Calculated properties

Calculations on V_Cd in CdTe (overall spin moment 1 μB when the defect charge is -1, 0 μB when it is -2) with HISS (remark: one charge is never the lowest (negative U); from an extrapolated curve; such barriers missed their lab check, and real ones can be far lower) yield a Marcus barrier height for electron trapping at the defect with charge -1 of 0.63 eV, a classical hole-capture energy barrier from the crossing of the configuration-coordinate curves, initial charge -2 of 0.15 eV and a nonradiative hole capture barrier in the Marcus approximation, charge state -2 before capture of 0.04 eV.
With r2SCAN+rVV10, we obtain for the band of the rock of CH3 bonded to Si (mixed with the antisymmetric Si-C stretch of CH3 bonded to Si; the 2nd highest in wavenumber of 3 such; 2 modes per cell) at the reacting site after the step Si-H* + SiMe3(NMe2) → Si-SiMe3* + HNMe2 on H–Si(100)(2×1) with one Si–H bond per dimer atom (lateral cell size 1.2 nm²) (remark: the product may have lower forms) a contribution of the assigned motion to the band of 55 %.